Computed values

When cadmium on the zinc site in Zn4SeS3 [P-43m] (ordered phase of the alloy) is calculated with HSE06 (remark: this charge state isn't settled), the nearest-neighbour Cd–S distance, charge state 0 is 2.49 Å and the off-center displacement of Cd (charge state 0) is 0.00 Å.